* Hf$_{2}$S (#194), under biaxial strain of +1.5% in the (0001) plane: hybrid DFT (HSE06) density of states within about 0.2 eV of the Fermi level 0.292 states/eV per atom, energy relative to the unstrained cell 6.861 meV/atom, mean in-plane stress, positive in tension 3.739 GPa
* BiPb$_{2}$Cd$_{2}$As$_{3}$ (#5): DFT (r2SCAN) density 6.939 g/cm³, mean distance to the nearest neighbour 2.704 Å, lattice constant a 14.21 Å, lattice constant b 6.292 Å, lattice constant c 6.422 Å, β of the conventional cell 116.6 °
* Al$_{4}$RuTi (#38): HISS density of states within about 0.2 eV of the Fermi level 0.356 states/eV per atom
* ordered LaP$_{0.5}$Sb$_{0.5}$ (#123), at the lattice parameters of La$_{2}$AsSb: DFT (LDA) (remark: without LO-TO splitting) top optical phonon 168 cm⁻¹